the reaction SiHBr2* → SiBr2* + H* on Si-terminated tetragonal WSi2(112); harmonic transition-state theory on RPBE//rev-vdW-DF2; log10 of the forward rate constant in s⁻¹ (200 °C) 6.9; log10 of the forward rate constant in s⁻¹ (300 °C) 7.8; log10 of the forward rate constant in s⁻¹ (400 °C) 8.5; log10 of the backward rate constant in s⁻¹ (300 °C, per site at unit coverages) 6.1
the reaction CH3C* → CH3* + C* on Al-terminated RuAl(100); harmonic transition-state theory on optB88-vdW//rev-vdW-DF2 (remark: the same calculation in rev-vdW-DF2 missed its lab check on barriers); log10 of the forward rate constant in s⁻¹ (200 °C) 0.8; log10 of the forward rate constant in s⁻¹ (300 °C) 3.1; log10 of the forward rate constant in s⁻¹ (400 °C) 4.7; log10 of the backward rate constant in s⁻¹ (300 °C, per site at unit coverages) 0.2
the reaction cyclo[C(CHC)CCCHCHCH]* → cyclo[C(CC)CCCHCHCH]* + H* on Mo(321); harmonic transition-state theory on rev-vdW-DF2 (remark: this method missed its lab check on barriers); log10 of the forward rate constant in s⁻¹ (200 °C) 3.6; log10 of the forward rate constant in s⁻¹ (300 °C) 5.3; log10 of the forward rate constant in s⁻¹ (400 °C) 6.5; log10 of the backward rate constant in s⁻¹ (300 °C, per site at unit coverages) 2.7
reaction Mo(N(CH3)2)* + H* → Mo* + HN(CH3)2* on Si-terminated hexagonal MoSi2(10-11); harmonic transition-state theory on optB88-vdW//rev-vdW-DF2 (remark: the same calculation in rev-vdW-DF2 missed its lab check on barriers; the saddle is only one stage's, and another may be higher; DFT didn't follow the whole path); log10 of the forward rate constant in s⁻¹ (200 °C, per site at unit coverages) -5.0; log10 of the forward rate constant in s⁻¹ (300 °C, per site at unit coverages) -1.9; log10 of the forward rate constant in s⁻¹ (400 °C, per site at unit coverages) 0.3; log10 of the backward rate constant in s⁻¹ (300 °C, per site at unit coverages) 6.1
the reaction CNH2* → NH2* + C* on Ru(10-11); harmonic transition-state theory on r2SCAN+rVV10//rev-vdW-DF2 (remark: the same calculation in rev-vdW-DF2 missed its lab check on barriers); log10 of the forward rate constant in s⁻¹ (200 °C) 1.6; log10 of the forward rate constant in s⁻¹ (300 °C) 3.7; log10 of the forward rate constant in s⁻¹ (400 °C) 5.2; log10 of the backward rate constant in s⁻¹ (300 °C, per site at unit coverages) -4.1
the reaction AlH2(N(CH3)3)* → AlH(N(CH3)3)* + H* on Al-terminated Al3Ti(110); harmonic transition-state theory on r2SCAN+rVV10//rev-vdW-DF2 (remark: the same calculation in rev-vdW-DF2 missed its lab check on barriers); log10 of the forward rate constant in s⁻¹ (200 °C) 8.5; log10 of the forward rate constant in s⁻¹ (300 °C) 9.4; log10 of the forward rate constant in s⁻¹ (400 °C) 10.0; log10 of the backward rate constant in s⁻¹ (300 °C, per site at unit coverages) 10.9
reaction Co(EtCp)2* → Co(cyclo[C(CHCH3)CHCHCHCH])(EtCp)* + H* on Al/Co-terminated CoAl(110); harmonic transition-state theory on rev-vdW-DF2 (remark: this method missed its lab check on barriers); log10 of the forward rate constant in s⁻¹ (200 °C) 7.3; log10 of the forward rate constant in s⁻¹ (300 °C) 8.3; log10 of the forward rate constant in s⁻¹ (400 °C) 9.0; log10 of the backward rate constant in s⁻¹ (300 °C, per site at unit coverages) 0.5; log10 of the reaction probability per collision from the gas (300 °C) 0.0
the reaction Rh(EtCp)* + O* → Rh(cyclo[C(CHCH3)CHCHCHCH])* + OH* on Rh(111); harmonic transition-state theory on rev-vdW-DF2 (remark: this method missed its lab check on barriers; the barrier may be too low, as DFT didn't follow the whole path); log10 of the forward rate constant in s⁻¹ (200 °C, per site at unit coverages) 3.1; log10 of the forward rate constant in s⁻¹ (300 °C, per site at unit coverages) 4.8; log10 of the forward rate constant in s⁻¹ (400 °C, per site at unit coverages) 6.0; log10 of the backward rate constant in s⁻¹ (300 °C, per site at unit coverages) 5.1
SiBrCl_ads → SiCl_ads + Br_ads on silicon-terminated TaSi2(10-12); harmonic transition-state theory on RPBE//rev-vdW-DF2; log10 of the forward rate constant in s⁻¹ (200 °C) 9.2; log10 of the forward rate constant in s⁻¹ (300 °C) 9.8; log10 of the forward rate constant in s⁻¹ (400 °C) 10.2; log10 of the backward rate constant in s⁻¹ (300 °C, per site at unit coverages) 4.5
Ta(CH3O)(NH)* → Ta(CH3OH)N* on the N-terminated ε-TaN(10-11) surface; harmonic transition-state theory on rev-vdW-DF2 (remark: this method missed its lab check on barriers); log10 of the forward rate constant in s⁻¹ (200 °C) -7.4; log10 of the forward rate constant in s⁻¹ (300 °C) -4.0; log10 of the forward rate constant in s⁻¹ (400 °C) -1.6; log10 of the backward rate constant in s⁻¹ (300 °C) 7.9
SiHCl3* → SiCl3* + H* on Si-precovered Ni/Si-terminated NiSi(111) (2.6 Si/nm²), 1.16 nm² cell; harmonic transition-state theory on optB88-vdW//rev-vdW-DF2 (remark: the same calculation in rev-vdW-DF2 missed its lab check on clean surfaces' barriers; may be too fast, as any rise to the separated fragments isn't counted); log10 of the forward rate constant in s⁻¹ (200 °C) 6.7; log10 of the forward rate constant in s⁻¹ (300 °C) 7.6; log10 of the forward rate constant in s⁻¹ (400 °C) 8.2; log10 of the reaction probability per collision from the gas (300 °C) -4.1
decomposition of MoONCl3* to MoOCl3* + N* on the Mo/N-terminated (001) surface of β-Mo2N; harmonic transition-state theory on RPBE//rev-vdW-DF2 (remark: the saddle has no imaginary mode on a rigid slab; the program warned about an electronic state); log10 of the forward rate constant in s⁻¹ (200 °C) -3.1; log10 of the forward rate constant in s⁻¹ (300 °C) -0.3; log10 of the forward rate constant in s⁻¹ (400 °C) 1.6; log10 of the backward rate constant in s⁻¹ (300 °C, per site at unit coverages) -14.1
reaction Al(CH3CH(CH2)CH3)(Cp)* → Al(Cp)* + CH3CH(CH2)CH3* on Al-terminated Al3Ta(110); harmonic transition-state theory on optB88-vdW//rev-vdW-DF2 (remark: the same calculation in rev-vdW-DF2 missed its lab check on barriers; an earlier saddle may be higher); log10 of the forward rate constant in s⁻¹ (200 °C) 8.3; log10 of the forward rate constant in s⁻¹ (300 °C) 9.1; log10 of the forward rate constant in s⁻¹ (400 °C) 9.7; log10 of the backward rate constant in s⁻¹ (300 °C, per site at unit coverages) 9.9
the reaction Cu(hfac)(vtms)* → Cu(hfac)* + vtms* on Al-terminated θ-CuAl2(001) precovered with 15.9 Al per nm², 1.83 nm² cell, hfac: hexafluoroacetylacetonate, vtms: vinyltrimethylsilane, SiC5H12; harmonic transition-state theory on r2SCAN+rVV10//rev-vdW-DF2 (remark: the same calculation in rev-vdW-DF2 missed its lab check on clean surfaces' barriers; the surface itself rearranges; a bond is so stretched that an adsorbate may be little more than its pieces; an adsorbed state may be short-lived; it may split as it lands; only an estimate, as no saddle converged; may be too fast, as any rise to the separated fragments isn't counted; further bonds break past the saddle); log10 of the forward rate constant in s⁻¹ (200 °C) 10.0; log10 of the forward rate constant in s⁻¹ (300 °C) 10.5; log10 of the forward rate constant in s⁻¹ (400 °C) 10.9
elementary step CO2* + * → CO* + O* on Ir(111); harmonic transition-state theory on rev-vdW-DF2 (remark: this method missed its lab check on barriers); log10 of the forward rate constant in s⁻¹ (200 °C) 5.9; log10 of the forward rate constant in s⁻¹ (300 °C) 6.7; log10 of the forward rate constant in s⁻¹ (400 °C) 7.3; log10 of the backward rate constant in s⁻¹ (300 °C, per site at unit coverages) 1.5; log10 of the reaction probability per collision from the gas (300 °C) -5.8
cleavage of adsorbed SiF3CH3 into adsorbed SiF2CH3 and one F adatom on the Si-terminated (021) face of TiSi2 in the C49 structure (lattice constants ordered a < c < b); harmonic transition-state theory on RPBE//rev-vdW-DF2 (remark: DFT didn't follow the whole path); log10 of the forward rate constant in s⁻¹ (200 °C) 0.5; log10 of the forward rate constant in s⁻¹ (300 °C) 2.4; log10 of the forward rate constant in s⁻¹ (400 °C) 3.8; log10 of the backward rate constant in s⁻¹ (300 °C, per site at unit coverages) 4.2; log10 of the reaction probability per collision from the gas (300 °C) -14.0
reaction Al(N(CH3)2)(dmap)* → Al(N(CH3)2)* + dmap* on Al/Ni-terminated NiAl(110), dmap: 1-dimethylamino-2-propoxide; harmonic transition-state theory on RPBE//rev-vdW-DF2 (remark: a much lower path may exist; DFT didn't follow the whole path); log10 of the forward rate constant in s⁻¹ (200 °C) -2.8; log10 of the forward rate constant in s⁻¹ (300 °C) 0.2; log10 of the forward rate constant in s⁻¹ (400 °C) 2.3; log10 of the backward rate constant in s⁻¹ (300 °C, per site at unit coverages) 6.3
elementary step H2O(ads) + Cl(ads) → HCl(ads) + OH(ads) on the Si-terminated (111) surface of CoSi2; harmonic transition-state theory on rev-vdW-DF2 (remark: this method missed its lab check on barriers; a lower minimum lies just before the saddle; no saddle was found on the path); log10 of the forward rate constant in s⁻¹ (200 °C, per site at unit coverages) 11.5; log10 of the forward rate constant in s⁻¹ (300 °C, per site at unit coverages) 12.1; log10 of the forward rate constant in s⁻¹ (400 °C, per site at unit coverages) 12.5
reaction TiCp(NH)Cl* → TiCpCl* + NH* on N/Ti-terminated TiN(100); harmonic transition-state theory on optB88-vdW//rev-vdW-DF2 (remark: the same calculation in rev-vdW-DF2 missed its lab check on barriers); log10 of the forward rate constant in s⁻¹ (200 °C) -12.6; log10 of the forward rate constant in s⁻¹ (300 °C) -8.2; log10 of the forward rate constant in s⁻¹ (400 °C) -5.0; log10 of the backward rate constant in s⁻¹ (300 °C, per site at unit coverages) 6.7
AlH(CH3)Cl* → AlH(CH3)* + Cl* on Al/Rh-terminated RhAl(110); harmonic transition-state theory on r2SCAN+rVV10//rev-vdW-DF2 (remark: the same calculation in rev-vdW-DF2 missed its lab check on barriers); log10 of the forward rate constant in s⁻¹ (200 °C) 12.4; log10 of the forward rate constant in s⁻¹ (300 °C) 12.5; log10 of the forward rate constant in s⁻¹ (400 °C) 12.5; log10 of the reaction probability per collision from the gas (300 °C) 0.0
CH3NCH2_ads → CH3NCH_ads + H_ads on silicon-terminated NbSi2(10-12); harmonic transition-state theory on optB88-vdW//rev-vdW-DF2 (remark: the same calculation in rev-vdW-DF2 missed its lab check on barriers); log10 of the forward rate constant in s⁻¹ (200 °C) 7.0; log10 of the forward rate constant in s⁻¹ (300 °C) 8.1; log10 of the forward rate constant in s⁻¹ (400 °C) 8.8; log10 of the backward rate constant in s⁻¹ (300 °C, per site at unit coverages) 6.5; log10 of the reaction probability per collision from the gas (300 °C) 0.0
conversion of IrCl2* + H* into IrCl* + HCl* on the Si-terminated IrSi(011) slab (bulk cell with b < a < c); harmonic transition-state theory on optB88-vdW//rev-vdW-DF2 (remark: the same calculation in rev-vdW-DF2 missed its lab check on barriers); log10 of the forward rate constant in s⁻¹ (200 °C, per site at unit coverages) 2.8; log10 of the forward rate constant in s⁻¹ (300 °C, per site at unit coverages) 4.6; log10 of the forward rate constant in s⁻¹ (400 °C, per site at unit coverages) 6.0; log10 of the backward rate constant in s⁻¹ (300 °C, per site at unit coverages) 9.6
scission of AlH2I* into AlH2* and I* on γ-TiAl(110) terminated by Al; harmonic transition-state theory on r2SCAN+rVV10//rev-vdW-DF2 (remark: the same calculation in rev-vdW-DF2 missed its lab check on barriers; a bond is so stretched that an adsorbate may be little more than its pieces; the slab's lower magnetic state isn't used); log10 of the forward rate constant in s⁻¹ (200 °C) 8.2; log10 of the forward rate constant in s⁻¹ (300 °C) 9.0; log10 of the forward rate constant in s⁻¹ (400 °C) 9.5
PtCl2(CO)2* decomposition to PtCl2(CO)* + CO* on an Si-terminated PtSi(011) slab with axes labelled so that b < a < c; harmonic transition-state theory on optB88-vdW//rev-vdW-DF2 (remark: the same calculation in rev-vdW-DF2 missed its lab check on barriers; a pose with a barely broken bond is lower; it probably has a faster way to split; only an estimate, as no saddle converged); log10 of the forward rate constant in s⁻¹ (200 °C) 11.9; log10 of the forward rate constant in s⁻¹ (300 °C) 12.1; log10 of the forward rate constant in s⁻¹ (400 °C) 12.2
H–N bond scission of NH* to H* + N* over the Al/Ir termination of IrAl(110); harmonic transition-state theory on r2SCAN+rVV10//rev-vdW-DF2 (remark: the same calculation in rev-vdW-DF2 missed its lab check on barriers); log10 of the forward rate constant in s⁻¹ (200 °C) -2.3; log10 of the forward rate constant in s⁻¹ (300 °C) 0.5; log10 of the forward rate constant in s⁻¹ (400 °C) 2.4; log10 of the backward rate constant in s⁻¹ (300 °C, per site at unit coverages) 1.7
C2H5* → CH3CH* + H* on the Sc/Si-terminated ScSi(010) surface (lattice constants c < a < b); harmonic transition-state theory on rev-vdW-DF2 (remark: this method missed its lab check on barriers); log10 of the forward rate constant in s⁻¹ (200 °C) -2.3; log10 of the forward rate constant in s⁻¹ (300 °C) 0.4; log10 of the forward rate constant in s⁻¹ (400 °C) 2.4; log10 of the backward rate constant in s⁻¹ (300 °C, per site at unit coverages) 6.2